[LDA] InAl₂NAs₂ (space group I4̄m2) (remark: without LO-TO splitting): highest zone-center phonon frequency = 442 cm⁻¹
[PET-OMAD-S+D3(BJ) (machine-learned potential)] β-SbO₂ (space group C2/c), +3% uniaxial strain along [100], other dimensions held: energy relative to the unstrained cell = 8.279 meV/atom, uniaxial stress, positive in tension = 6.891 GPa
[PBEsol] LuVS₄ (space group I4₁/amd), -3% uniaxial strain along [110]: mean electron effective mass = 0.51 electron masses
[HSE06] ZnHfF₆ (space group Fm3̄m): computed band gap = 8.58 eV
[PBE] W3MoO12 (space group P4) (remark: doubtful): lattice constant c = 8.122 Å
[GLLB-SC] NaBiF₆ (space group Fm3̄m): computed band gap = 6.13 eV
[PBEsol] Sr₂TiRuO₆ (space group P4/mmm) (remark: without LO-TO splitting): highest zone-center phonon frequency = 735 cm⁻¹
[LDA] CuAu-I AlGaAs₂: volume = 22.2 Å³ per atom